First-principles data

- KAcS2 in I4_1/amd: the Bethe-Salpeter equation (on r2SCAN's bands) Eb^BSE (lowest singlet exciton) 0.306 eV, lowest bright exciton oscillator strength for optimally polarised light 0.8 per nm³, total oscillator strength f_tot of the first bright exciton 0.53 per nm³, offset above S1 of the lowest singlet exciton that is not optically dark 90 meV, energy offset ΔE of the lowest optically bright exciton from the lowest singlet state 90 meV